DFT results

Crystal & Space group & Theory & Result \\
\hline
In8Bi2AsP3 & Pm & HSE06 & calculated energy gap 0.00 eV \\
PtCoAl & P63/mmc & LDA & net spin moment 0.14 μB/atom \\